According to HISS, the complex formed by Si-site C and a missing O atom in α-quartz silica (net spin 1 μB at charge +1 and 0 μB at charge 0, in a metastable form at charge +1) (remark: one charge is never the lowest (negative U)) has a mass-weighted structural difference ΔQ = (Σ m_i ΔR_i²)^½ between charge states +1 and 0 of 11.34 amu^½ Å and a largest shift in atomic position between the relaxed +1 and 0 charge states of 0.98 Å.

According to DD-r2SCAN, the complex formed by Hf-site Ba and Hf-site Ta in monoclinic hafnia (net spin 1 μB at charge -2 and 2 μB at charge -3) (remark: the spin is unsure; the pair isn't bound at some charges) has a mass-weighted structural difference ΔQ = (Σ m_i ΔR_i²)^½ between charge states -2 and -3 of 1.80 amu^½ Å and a largest shift in atomic position between the relaxed -2 and -3 charge states of 0.09 Å.

At the HISS level, Mo on Si's site in 3C-SiC [F-43m] (net spin 0 μB at charge +2 and 1 μB at charge +1) shows a mass-weighted structural difference ΔQ = (Σ m_i ΔR_i²)^½ between charge states +2 and +1 of 0.61 amu^½ Å and a largest shift in atomic position between the relaxed +2 and +1 charge states of 0.05 Å.

At the DD-r2SCAN level, O-site S in ordered Hf₀.₅Zr₀.₅O₂ [Pc, #7] (on the O site with 2 Hf + 1 Zr neighbours at a mean 2.11 Å, net spin 1 μB at charge +3 and 0 μB at charge +2, in a metastable form at charge +2) (remark: one charge is never the lowest (negative U)) shows a mass-weighted structural difference ΔQ = (Σ m_i ΔR_i²)^½ between charge states +3 and +2 of 3.25 amu^½ Å and a largest shift in atomic position between the relaxed +3 and +2 charge states of 0.29 Å.

According to HISS, the complex formed by Ga-site Al and a missing Ga atom in IGZO (InGaZnO₄) [P2/m, #10] (with its cations ordered, net spin 0 μB at charge -1 and 1 μB at charge -2, in a metastable form at charge -1) (remark: one charge is never the lowest (negative U)) has a mass-weighted structural difference ΔQ = (Σ m_i ΔR_i²)^½ between charge states -1 and -2 of 5.76 amu^½ Å and a largest shift in atomic position between the relaxed -1 and -2 charge states of 0.97 Å.

According to HSE06, C on N's site next to a vacancy of Al in wurtzite AlN [P63mc] (net spin 0 μB at charge 0 and 1 μB at charge -1, in a metastable form at charge 0) (remark: one charge is never the lowest (negative U); the same atoms are lower as another defect; a lower electronic state was found) has a mass-weighted structural difference ΔQ = (Σ m_i ΔR_i²)^½ between charge states 0 and -1 of 0.98 amu^½ Å and a largest shift in atomic position between the relaxed 0 and -1 charge states of 0.08 Å.